Computed values

ordered Ta$_{0.5}$Nb$_{0.5}$C (space group P$\bar{6}$m2, no. 187)
functional: DFT (PBEsol)
density ρ: 9.617 g/cm3
mean NN distance: 2.121 Å
unit cell dimension a: 3.674 Å
c-axis lattice parameter: 4.401 Å
⟨d⟩ from the Nb site to its 4 NNs: 2.141 Å

ordered AlP$_{0.25}$As$_{0.75}$ (space group Pmm2, no. 25), +1% isotropic strain within the (001) plane
functional: HSE06@PBE
calculated energy band gap: 1.99 eV